DFT results

Crystal & System & Method & Remark & Relative Gibbs energy of the post-reaction complex (25 °C, separated reactants as zero) [kJ mol⁻¹] \\
\hline
cleavage of the Si–Ge bond by aqueous HF₂⁻ in the Si(GeH₃)(OH)₂-GeH₃ cluster model of SiGe & no further explicit waters, etchant at 1 mol/L, associative path & r²SCAN-D4/SMD//B3LYP-D4 & this method missed its lab check; with so few waters the separated reactants lie too high, so the etchant seems too reactive & -93.5 \\
the aqueous cleavage of the Si-Sn bond of SiH3-SnH3 (a cluster model of SiGeSn) by HF2⁻ & 3 further explicit waters, etchant at 1 mol/L, associative path & PBE0-D3(BJ)/SMD//B3LYP-D4 & this method missed its lab check & -30.7 \\
Hf–O bond cleavage by HF in the hafnium silicate cluster model HfF₃-OSi(OH)₃ in aqueous solution & 3 additional explicit water molecules, 1 M etchant, pathway in which the metal first binds the incoming group & LC-ωPBE-D3(BJ)/SMD//B3LYP-D4 & this method missed its lab check; includes the metal's uptake of water; the metal may hold too few waters; forms with a further bridge, which can be much lower, were left out & -95.3 \\
the aqueous cleavage of the Si-O bond of Si(CH2NH2)(OH)2-OSiH3 (a cluster model of a low-k film or a silane's monolayer) by water (helped by H3PO4) & 3 further explicit waters, etchant at 1 mol/L, associative path & LC-ωPBE-D3(BJ)/SMD//B3LYP-D4 & this method missed its lab check & -32.2 \\
cleavage of the In–O bond by aqueous H₂PO₄⁻ in the In(OH)₂(H₂O)-OIn(OH)₂(H₂O) cluster model of In₂O₃ & 3 additional explicit water molecules, 1 M etchant, pathway in which the metal first binds the incoming group & r²SCAN-D4/SMD//B3LYP-D4 & this method missed its lab check; includes the metal's uptake of water; the metal may hold too few waters; forms with a further bridge, which can be much lower, were left out & -66.8 \\
aqueous Al-O scission with H₂O₂ as the etching species (no O-O cleavage, Al(OH)F(H₂O)-OAl(OH)₂(H₂O) cluster for Al₂O₃) & 3 additional explicit water molecules, 1 M etchant, pathway in which the metal first binds the incoming group & r²SCAN-D4/SMD//B3LYP-D4 & this method missed its lab check; includes the metal's uptake of water; the metal may hold too few waters; forms with a further bridge, which can be much lower, were left out & -0.6 \\
the aqueous cleavage of the Si-O bond of Si(OH)3-OAl(OH)2(H2O) (a cluster model of a silicate of Al) by HF2⁻ & 3 further explicit waters, etchant at 1 mol/L, associative path & PBE0-D3(BJ)/SMD//B3LYP-D4 & this method missed its lab check; includes the metal's uptake of water; the metal may hold too few waters; forms with a further bridge, which can be much lower, were left out & -19.9 \\
aqueous SiH(NH₂)₂-NHSiH₃ + OH⁻ reaction (Si–N cleavage, cluster model of hydrogen-rich nitride or polysilazane) & associative attack at 1 molar etchant, with 3 more water molecules included explicitly & PBE0-D3(BJ)/SMD//B3LYP-D4 & this method missed its lab check & -26.7 \\
aqueous-phase reaction of OH⁻ with GeH(OH)₂-GeH₃ (Ge cluster model) that breaks the Ge-Ge bond & associative attack at 1 molar etchant, with 3 more water molecules included explicitly & ωB97M-V/C-PCM//B3LYP-D4 & this method missed its lab check & 1.9 \\
Ge-O scission by HOAc (aqueous, GeO₂ modeled as the cluster Ge(OH)₃-OGe(OH)₃) & associative attack at 1 molar etchant, with 3 more water molecules included explicitly & ωB97M-V/SMD//B3LYP-D4 & this method missed its lab check & 26.4 \\
the aqueous cleavage of the Si-O bond of Si(OSiH3)(OH)2-OSiH3 (a cluster model of SiO2) by acid hydrolysis with H3O⁺ & 3 further explicit waters, etchant at 1 mol/L, associative path & PBE0-D3(BJ)/SMD//B3LYP-D4 & this method missed its lab check; probably too high, as the hydronium must stay beside the bond & 47.0 \\
HF/HCl-induced Si–O scission in Si(OSiH₃)₂(OH)-OSiH₃ (a cluster mimicking SiO₂) in aqueous medium & reactants plus 3 explicit H2O, preformed etchant complex conc. 1 M, associative mechanism & ωB97M-V/C-PCM//B3LYP-D4 & this method missed its lab check & 10.6 \\
aqueous-phase Si–N bond scission by HF + H₃O⁺ in the SiCN model cluster Si(NH₂)₃-NHSi(CH₃)₃ & reactants plus 3 explicit H2O, preformed etchant complex conc. 1 M, associative mechanism & LC-ωPBE-D3(BJ)/SMD//B3LYP-D4 & this method missed its lab check & -199.4 \\
Si-O bond breaking by H2O, with assistance from HF, in the water-solvated Si(OSiH₃)(OH)₂-OSiH₃ cluster model of SiO₂ & associative attack at 1 molar etchant, with 3 more water molecules included explicitly & LC-ωPBE-D3(BJ)/SMD//B3LYP-D4 & this method missed its lab check & 40.1 \\
Si–Si bond-breaking reaction of NH₄⁺/F⁻ with Si(OH)₃-SiH₃, a cluster model for silicon, in water & reactants plus 3 explicit H2O, preformed etchant complex conc. 1 M, associative mechanism & DLPNO-CCSD(T)/CBS//B3LYP-D4 plus ωB97M-V/SMD solvation & this method missed its lab check & -89.5 \\
aqueous cleavage of the Si-C bond of Si(OH)3-C≡CH (a cluster model of a low-k film, as made or after a plasma) by HF2⁻ & associative attack at 1 molar etchant, with 3 more water molecules included explicitly & DLPNO-CCSD(T)/CBS//B3LYP-D4 plus ωB97M-V/SMD solvation & this method missed its lab check & -60.6 \\